Computed values

Task: estimate the r²SCAN result for C1 (CaF2-type) NiSi₂ with Mo substituted on Ni sites at the Σ11 (113)[1-10] symmetric tilt grain boundary (solute on the Ni site 1.4 Å away from the interface plane, boundary area of 0.72 nm² per solute atom) (remark: not checked against measurements).
Answer: segregation energy from a substitutional site in bulk NiSi2 (negative if bound) -0.26 eV